TiSi2 (titanium silicide) in Fddd, free-standing (001) nanofilm (thickness 1.07 nm), with a the shortest axis and c the longest, 5 atomic layers, with 5.1 Cl atoms/nm² adsorbed in an ordered layer on the top face by r2SCAN meta-GGA -> height of Cl above the film's highest atom 2.24 Å, shortest distance from adsorbed Cl to Ti 2.24 Å
NbAs (niobium arsenide) in I41md, free-standing (112) nanofilm (thickness 0.68 nm), 6 atomic layers, unlike faces with the top one Nb-terminated, with 3.2 Cl atoms/nm² adsorbed in an ordered layer on the top face by r2SCAN meta-GGA (remark: magnetic here, unlike the bulk, perhaps spuriously) -> height of Cl above the film's highest atom 1.87 Å, shortest distance from adsorbed Cl to Nb 2.55 Å